LaBiAl$_{2}$O$_{6}$ (R32, no. 155) / DFT-PBE / harmonic average of the effective mass of holes over crystal directions: 1.849 m_e
Li$_{2}$InBiS$_{4}$ (C2/m, no. 12) / mBJ / harmonic average of the effective mass of holes over crystal directions: 0.684 m_e
CsAsCl$_{4}$ (Cmmm, no. 65) / DFT-PBEsol (remark: doubtful) / harmonic average of the effective mass of holes over crystal directions: 1.307 m_e
B1 lead selenide, -1.6% (001) biaxial strain / DFT-r2SCAN / harmonic average of the effective mass of holes over crystal directions: 0.121 m_e / energy difference ΔE with respect to the unstrained lattice: 7.066 meV per atom / mean in-plane stress σ$_{∥}$ (positive = tensile): -2.464 GPa [measured: unstrained PbSe (halite, Fm-3m): hole mass 0.34 m_e]
hafnium silicate (HfSiO$_{4}$) (F-43m, no. 216) / DFT-PBE (remark: doubtful) / harmonic average of the effective mass of holes over crystal directions: 1.998 m_e
CaGeMoO$_{6}$ (P312, no. 149), cell parameters taken from SrGeMoO$_{6}$ / DFT-PBE (remark: doubtful) / harmonic average of the effective mass of holes over crystal directions: 2.907 m_e
Li2GeS3 (Cc) / r2SCAN+rVV10 (remark: doubtful) / harmonic average of the effective mass of holes over crystal directions: 0.834 m_e
Al4Se3S (Pm) / PBEsol+D3(BJ) / harmonic average of the effective mass of holes over crystal directions: 0.445 m_e
NaAlTe$_{2}$ (I4/mcm, no. 140), -1% (001) biaxial strain / GLLB-SC (remark: doubtful) / harmonic average of the effective mass of holes over crystal directions: 0.513 m_e
CTi$_{2}$O$_{6}$ (C2, no. 5) / DFT-PBEsol (remark: doubtful) / harmonic average of the effective mass of holes over crystal directions: 3.371 m_e
CsPbClBr$_{2}$ (P4/mmm, no. 123) / DFT-r2SCAN / harmonic average of the effective mass of holes over crystal directions: 0.199 m_e
ordered AlAs$_{0.875}$Sb$_{0.125}$ (Pm, no. 6), ε_[010] = +2.4%, uniaxial / DFT (LDA) / harmonic average of the effective mass of holes over crystal directions: 0.292 m_e
ordered In$_{0.5}$Ga$_{0.5}$Se (P3m1, no. 156), ε$_{biax}$ = +1.5% in the (0001) plane, all other strains zero / PBEsol+D3(BJ) (remark: doubtful: the gap is so narrow that the bands may be inverted) / harmonic average of the effective mass of holes over crystal directions: 0.117 m_e
TaNbSe5 (Cm) / DFT-PBE / harmonic average of the effective mass of holes over crystal directions: 1.141 m_e
ordered Hf$_{0.5}$Zr$_{0.5}$O$_{2}$ (I4$_{1}$/a, no. 88), ε = +1.5% along [001], all other strain components zero / DFT-r2SCAN / harmonic average of the effective mass of holes over crystal directions: 1.309 m_e / energy difference ΔE with respect to the unstrained lattice: 2.069 meV per atom / uniaxial stress σ (positive in tension): 4.317 GPa
ordered Mg$_{0.8}$Cd$_{0.2}$O (I4/m, no. 87) / DFT-PBE (remark: doubtful) / harmonic average of the effective mass of holes over crystal directions: 1.671 m_e
Sn$_{3}$SiGe$_{5}$C$_{9}$ (P31m, no. 157), +1% (0001) biaxial strain / DFT-PBEsol / harmonic average of the effective mass of holes over crystal directions: 0.355 m_e / energy difference ΔE with respect to the unstrained lattice: 3.078 meV per atom / mean in-plane stress σ$_{∥}$ (positive = tensile): 3.864 GPa
ordered AlSe$_{0.5}$S$_{0.5}$ (P-6m2, no. 187) / PBE+D3(BJ) / harmonic average of the effective mass of holes over crystal directions: 0.514 m_e / polycrystalline shear modulus in the Voigt-Reuss-Hill approximation: 19.51 GPa / VRH Young's modulus: 48.93 GPa / second-order elastic constant C$_{11}$: 101.9 GPa / second-order elastic constant C$_{12}$: 27.26 GPa
ordered SnS$_{0.25}$Se$_{0.5}$Te$_{0.25}$ (Pm, no. 6) / rev-vdW-DF2 / harmonic average of the effective mass of holes over crystal directions: 0.494 m_e
Y2ScAlO6 (P4/mmm) / DFT-PBEsol (remark: doubtful) / harmonic average of the effective mass of holes over crystal directions: 0.696 m_e
ordered SnS$_{1.25}$Se$_{0.75}$ (P3m1, no. 156), +2% (0001) biaxial strain / GLLB-SC / harmonic average of the effective mass of holes over crystal directions: 0.734 m_e
ordered AlP$_{0.25}$As$_{0.75}$ (Amm2, no. 38), cell parameters taken from Ga$_{4}$PAs$_{3}$ / MS2 / harmonic average of the effective mass of holes over crystal directions: 0.296 m_e
cubic AlBiO$_{3}$, 10 GPa / r2SCAN+SOC (remark: doubtful) / harmonic average of the effective mass of holes over crystal directions: 1.172 m_e
Na$_{2}$HCl (P4/mbm, no. 127) / DFT-PBEsol / harmonic average of the effective mass of holes over crystal directions: 1.042 m_e